Calculations on the reaction SiH3* → SiH2* + H* (decomposition of an adsorbed fragment; the group's H moves to a surface Ga atom that is two bonds from its site, and its Si atom bonds to a surface As atom that is three or more bonds from its site) at two bonded surface atoms (Ga-SiH3 and As-H) on otherwise unpassivated GaAs(110) surface (surface cell area 1.35 nm²) with r2SCAN+rVV10 yield a d(H–Ga) at the TS (bond formed) of 1.76 Å, a d(Si–As) at the TS (bond formed) of 2.82 Å, a TS bond length of the Si–H bond that is cleaved of 1.88 Å and a lower bound on the imaginary mode frequency at the first-order saddle point of 387 cm^-1.